Formula  Space group  Functional  Remark  Mixing enthalpy with respect to I4/mmm ZrVGe and I4/mmm ZrCrGe [meV atom⁻¹]
monoclinic Zr₄VCr₃Ge₄  C2/m, No. 12  r²SCAN  doubtful: the cell and its end members may not have kept one structure  -121.0